First-principles data

According to rev-vdW-DF2, Cu(CH3N(CH3)CH2C(CH3)O)(dmap) adsorbed on Al/Cu-terminated η2-CuAl(001) (axes b < c < a) (dmap: 1-dimethylamino-2-propoxide) has a shortest interfacial Cu–Al bond, adsorbate Cu to surface Al of 2.42 Å, a d_min(Cu_ads-Cu_surf) of 2.59 Å, a shortest interfacial O–Al bond, adsorbate O to surface Al of 1.79 Å, a shortest interfacial N–Al bond, adsorbate N to surface Al of 2.20 Å, a shortest interfacial C–Cu bond, adsorbate C to surface Cu of 2.17 Å and a shortest interfacial C–Al bond, adsorbate C to surface Al of 2.52 Å.